## ZrSnS4, neutral vacancy on the Zr sublattice in a sheet, 36-atom simulation cell
hybrid DFT (HSE06) results
remark: doubtful
ionization energy: 6.98 eV

## CdHgS2(010) in Pmc21, 7.2 Å slab
WC results
ionization energy: 5.81 eV